[PBEsol] FeCo₂Ni in Cmmm, aluminum dopant on a nickel site, Al doping level: 25%: electronic DOS in a window of about ±0.4 eV centered on the Fermi energy = 1.095 states/eV per atom, spin polarization around the Fermi energy = -60.90 %, total spin moment per cell = 24.52 Bohr magnetons, maximum site-projected spin moment = 2.595 Bohr magnetons
[vdW-DF-cx] Mo3ReS8 in Pmm2, Br substituting for S (site 1 of 4), 6.25% Br: electronic DOS in a window of about ±0.4 eV centered on the Fermi energy = 0.360 states/eV per atom